Formula & Case & Method & Remark & Result \\
\hline
the gas-phase reaction Al(iPr-amd)Cl2 → Al(CH3)Cl2 + CH3CH(CH3)NCNCH(CH3)CH3 & iPr-amd: N,N'-diisopropylacetamidinate & PBE0-D3(BJ) & a bond opens before this saddle, over an unknown barrier & ν$_{imag}$ of the transition state (magnitude) 421 1/cm; breaking C–C bond length in the transition state 2.078 Å; d(Al–N) at the transition state for the bond being cleaved 1.834 Å; Al–C distance in the transition state, forming bond 2.072 Å \\
gas-phase reaction GeCl3(NHtBu) → GeCl3(NH2) + Me2C=CH2 & - & PBE0-D3(BJ) & - & transition-state imaginary wavenumber (magnitude) 1184 1/cm; r‡(C···H), breaking 1.222 Å; r‡(N···C), breaking 2.390 Å; d(N-H) of the forming bond in the transition state 1.577 Å \\